Calculated properties

compound  case  functional  remark  initial-state O 1s core-level shift (CLS) from the mean O binding energy in the defect-free film [eV]  initial-state oxygen 1s core-electron binding energy minus that of the same atom without the defect [eV]
a-InGaZnO4  O atom (bonded to 1 In, 1 Ga and 2 Zn; 3.14 Å from the defect) at an O vacancy (charge +2; the missing O was bonded to 1 In and 3 Zn; nearest metals Zn at 2.0 Å, Zn at 2.1 Å, In at 2.3 Å, Zn at 2.6 Å and In at 3.2 Å)  r2SCAN  not checked against measurements; a learned potential made the glass; without the cell's charged background, about 0.2 eV higher per unit of positive charge; with the core hole its sign may differ  0.32  0.31